DFT results

crystal	symmetry	system	functional	remark	result
lithium zirconium telluride LiZr₃Te₆	No. 164	-	optB86b-vdW	-	magnetic moment 0.00 μB/atom
Sc₄SeS₅	No. 12	-	DFT-r2SCAN	-	electronic permittivity by r2SCAN 7.32
Ni3Zn	Pm-3m	-	DFT-r2SCAN	-	formation energy -0.10 eV/atom
Mo2AlGe3	P3212	(11-21) surface	DFT-r2SCAN	-	surface energy 1.95 J/m2
magnesium mercury selenide MgHgSe₂	No. 122	-	DFT-HSE06	-	computed band gap 1.65 eV
Ba₃SrSi₈O₈N₈	No. 1	Au interstitial (Auᵢ)	r²SCAN, against HSE06's band edges	-	defect's donor level, below the conduction-band bottom 2.25 eV; defect's deepest level, from the nearer band edge 2.25 eV; defect's acceptor level, above the valence-band top 3.20 eV
BiSbTe₃	No. 160	-	r²SCAN+D4	-	volume 34.3 Å³/atom
yttrium technetium phosphide YTc₄P₂	No. 65	-	DFT-r2SCAN	-	magnetic moment 0.00 μB/atom
molybdenum iron nickel nitride Mo₆Fe₃NiN₂	No. 4	(101) slab	DFT-r2SCAN	-	surface energy 2.69 J/m2
strontium ruthenium oxide Sr₂Ru₃O₁₀	No. 12	-	r²SCAN+rVV10	-	density 5.44 g/cm³; energy above competing phases 77 meV/atom; cohesive energy 5.18 eV/atom
Tl₂GeO₃	No. 36	(100) slab	DFT-r2SCAN	-	surface energy 0.07 J/m2
Ti3VC2	Imma	-	DFT-r2SCAN	-	formation energy -0.69 eV/atom
erbium titanium oxide Er₂Ti₂O₇	No. 227	-	DFT-r2SCAN	4f levels left out	computed least direct gap 3.27 eV
V₅Si₃B	No. 193	(213̄0) slab	DFT-r2SCAN	-	work function 4.69 eV
α-Sr₂VO₄	No. 139	-	HSEsol	-	magnetic moment 0.00 μB/atom
Sc5Pd2Ga5	Immm	(012) surface	DFT-PBEsol	-	work function 3.91 eV
scandium molybdenum oxide ScMoO₄	No. 60	-	DFT-HSE06	-	computed least direct gap 1.54 eV; computed band gap with spin-orbit coupling 1.33 eV
Gd2Co2Al	Immm	(011) surface	DFT-r2SCAN	-	surface energy 1.23 J/m2
scandium zirconium oxide Sc₃ZrO	No. 194	-	DFT-r2SCAN	-	formation energy -1.22 eV/atom
lanthanum platinum aluminum silicide La₂Pt₄AlSi₃	No. 115	(100) slab	DFT-r2SCAN	on the LaPt2AlSi side of (100), S nearest to La, H to Pt	barrier to splitting adsorbed H2S in r2SCAN 0.22 eV; transition-state energy for splitting H2S in r2SCAN -0.585 eV
wurtzite-stannite Cu₂MgSiS₄	-	-	DFT-r2SCAN	no self-trapped carrier was found	hole self-trapping energy 0.00 eV
NaNd₃MnTi₃O₁₂	No. 1	-	r²SCAN+U	-	shear modulus 77 GPa; Young's modulus 198 GPa
Ca2VN3	C2/c	-	DFT-r2SCAN	-	magnetic moment 0.00 μB/atom
nickel rhodium germanide NiRhGe	No. 62	-	DFT-r2SCAN	-	density 10.13 g/cm³; energy above competing phases -22 meV/atom; cohesive energy 5.08 eV/atom; states at Fermi level 0.67 per eV per atom
barium zinc tantalum oxide Ba₇ZnTa₃₂O₈₈	No. 149	-	DFT-r2SCAN	-	density 8.01 g/cm³; energy above competing phases 18 meV/atom; cohesive energy 7.21 eV/atom
GaGe2Sb	R3m	-	r²SCAN+rVV10	-	shear modulus 41 GPa; Young's modulus 101 GPa
scandium aluminum nitride Sc₃₂AlN₃₂	No. 215	no spin	DFT-r2SCAN	-	formation energy -2.07 eV/atom
CrTeSe	No. 156	-	r²SCAN+rVV10	-	formation energy -0.52 eV/atom
sodium gallium bromide NaGaBr₄	No. 62	-	HISS	-	computed band gap by HISS 5.35 eV; computed excess of the least direct gap over the band gap by HISS 0.00 eV
C₁₂N₂F₁₀	No. 15	-	r²SCAN+rVV10	-	depth of the self-trapped hole's level 1.41 eV; hole self-trapping energy 0.666 eV
Pd2Pt	P-3m1	-	DFT-r2SCAN	-	volume 15.1 Å³/atom
beryllium telluride BeTe	No. 216	-	r²SCAN+rVV10	-	volume 22.4 Å³/atom